Calculated properties

When gold mercury bromide (AuHg<sub>3</sub>Br) (R-3m, #166) is calculated with r2SCAN+rVV10, the gold 5d density of states at the Fermi energy per eV per gold atom is 0.051, the mercury 5d density of states at the Fermi energy per eV per mercury atom is 0.004 and the bromine 4p density of states at the Fermi energy per eV per bromine atom is 0.073.